compound  symmetry  method  remark  E_f [eV/atom]
Cd3Zn3Se5Te  P3m1  PBEsol  -  -0.54
Hf2WNi4Ge4  Immm  PBEsol  -  -0.45
ScNiC2  Amm2  r2SCAN  -  -0.46
Pt2In3  P-3m1  vdW-DF2  -  -0.37
ordered TiCl1.5Br1.5  Amm2  rev-vdW-DF2  -  -1.66
C6H18Si2Se  C2/c  rVV10  -  -0.27
RuNb3  P21/m  r2SCAN  -  -0.18
CAl4Br6O  R3m  r²SCAN+D3(BJ)  -  -0.86
K2LiRhF6  Fm-3m  r2SCAN  -  -2.70
Ag2PdHg2Cl8  C2/m  LDA  doubtful: it includes the strain energy of another functional's geometry  -0.71
InSc2Ni  P4/mmm  r2SCAN  -  -0.53
Ti4AlCN2  P-6m2  r2SCAN  -  -1.35